Computed values

Task: estimate the DFT-HSE06 result for a nearest-neighbor Ga_Mg–V_Mg pair in magnesia (MgO) (charge +2, spin 3/2, about C2v symmetry, nucleus: Mg with 6 O at 2.00 to 2.23 Å, 2.23 Å from the atom with the most spin, mean of 2 alike).
Answer: C_Q(²⁵Mg) 5.84 MHz, quadrupole asymmetry parameter 0.01, Voronoi spin population of the atom 0.007 electrons, spin-up minus spin-down s occupation in the atom's PAW sphere -0.002 electrons, spin-up minus spin-down p occupation in the atom's PAW sphere 0.001 electrons and N_d↑ − N_d↓ in the atom's PAW sphere 0.002 electrons